1. C (Fd-3m), Mo on C's site, charge +2, Mo relaxed off the site: HSE06 (remark: from a small supercell, whose images affect the defect strongly) Mo–C distance for the 3 nearest C atoms among the neighbors of Mo and of its initial site 1.80 Å, Mo–C bond-stretching force constant k (3 closest C among the neighbours of Mo and of its original site) 37.0 eV/Å², molybdenum–carbon separation for the 4th closest C in the combined coordination environment of Mo and its unrelaxed site 2.10 Å, Mo–C bond-stretching force constant (4th closest C atom among the neighbours of Mo and of its original site) 11.1 eV/Å²